Crystal; Symmetry; Functional; Remark; Result
Zr2NiS; P21/m; r²SCAN; the magnetic order is undecided; "largest local moment 0.16 μB; μ0M 0.07 T; modulus of the electron spin polarization P(EF) 5 %; energy of the lowest non-ferromagnetic order relative to the ferromagnetic state 2 meV per magnetic atom"
uranium rhenium boride URe3B2; P6/mmm, #191; r²SCAN; -; "largest local moment 1.71 μB; μ0M 0.22 T; modulus of the electron spin polarization P(EF) 2 %; energy of the lowest non-ferromagnetic order relative to the ferromagnetic state 11 meV per magnetic atom"
potassium manganese telluride KMnTe2; I-4m2, #119; r²SCAN+rVV10; -; "largest local moment 4.12 μB; μ0M 0.36 T; modulus of the electron spin polarization P(EF) 100 %; energy of the lowest non-ferromagnetic order relative to the ferromagnetic state 30 meV per magnetic atom"
barium titanium oxide Ba3Ti3O8; P-3m1, #164; r²SCAN; -; "largest local moment 1.04 μB; μ0M 0.00 T; energy of the lowest non-ferromagnetic order relative to the ferromagnetic state -20 meV per magnetic atom"
gadolinium palladium hydride GdPd3H; P4mm, #99; r²SCAN; the magnetic order is undecided; "largest local moment 7.02 μB; μ0M 0.00 T; modulus of the electron spin polarization P(EF) 0.0 %; energy of the lowest non-ferromagnetic order relative to the ferromagnetic state -5 meV per magnetic atom"
rubidium magnesium chromium chloride Rb2MgCrCl6; P4/mmm, #123; r²SCAN+U+rVV10; the magnetic order is undecided; "largest local moment 3.51 μB; μ0M 0.19 T; modulus of the electron spin polarization P(EF) 100 %; energy of the lowest non-ferromagnetic order relative to the ferromagnetic state 0.0 meV per magnetic atom"
iron gallium oxide FeGa2O4; I41/amd, #141; r²SCAN+U+rVV10; -; "largest local moment 3.33 μB; μ0M 0.00 T; energy of the lowest non-ferromagnetic order relative to the ferromagnetic state -14 meV per magnetic atom"
barium iron aluminum selenide BaFeAlSe4; P-1, #2; r²SCAN+rVV10; -; "largest local moment 3.44 μB; μ0M 0.00 T; energy of the lowest non-ferromagnetic order relative to the ferromagnetic state -251 meV per magnetic atom"
CoFe2GeO6; R3, #146; r²SCAN+U; -; "largest local moment 3.94 μB; μ0M 0.82 T; energy of the lowest non-ferromagnetic order relative to the ferromagnetic state -63 meV per magnetic atom"
Sr2MnTeO6; Fm-3m; HSE; -; "largest local moment 4.16 μB; μ0M 0.00 T; energy of the lowest non-ferromagnetic order relative to the ferromagnetic state -31.8 meV per magnetic atom"
manganese fluoride Mn5F12; P312, #149; r²SCAN+U; the magnetic order is undecided; "largest local moment 4.25 μB; μ0M 0.70 T; energy of the lowest non-ferromagnetic order relative to the ferromagnetic state -9 meV per magnetic atom"
protactinium fluoride PaF4; P213, #198; r²SCAN; -; "largest local moment 0.82 μB; μ0M 0.15 T; energy of the lowest non-ferromagnetic order relative to the ferromagnetic state 1 meV per magnetic atom"